DFT results

[r2SCAN] La4GeSe3 (I4/mmm), (105) surface: specific surface energy = 0.83 J/m²